DFT results

r2SCAN run on SrMgO2 [No. 152], constrained to the BaMgO2 lattice (remark: without LO-TO splitting) finished: highest optical phonon frequency at Γ = 572 cm^-1